DFT results

Compound	System	Method	Remark	log₁₀(D / cm² s⁻¹) in charge state +1 at 100 °C	log₁₀(D / cm² s⁻¹) in charge state +1 at 200 °C	log₁₀(D / cm² s⁻¹) in charge state +1 at 300 °C	log₁₀(D / cm² s⁻¹) in charge state +1 at 400 °C
low-density a-InGaZnO4 (4.75 g/cm³) with interstitial H	168-atom supercell, sample 6	DD-PBE0 + transition-state theory with r2SCAN prefactors	a learned potential made the glass; the activation energy is too high, to judge by measurements	-21.9	-17.7	-14.9	-12.9